First-principles data

formula & space group & system & theory & result \\
\hline
Mn$_2$Fe$_3$Al$_4$ & P$\bar{3}$m1, trigonal & - & DFT-PBEsol & volume 12 Å³ per atom \\
Zr$_3$SnO$_8$ & P1, triclinic & start: r²SCAN, carriers: holes & G0W0 from r²SCAN, with spin-orbit coupling where it matters, at 300 K & density-of-states mass of the holes by G0W0 5.87 mₑ \\
Ba$_2$LuTaO$_6$ & Fm$\bar{3}$m, cubic & - & r²SCAN+U & density 8.19 g/cm³ \\
NiGa$_5$ & I4/mcm, tetragonal & (100) surface plane, nonmagnetic calculation & DFT-r2SCAN & work function 4.5 eV \\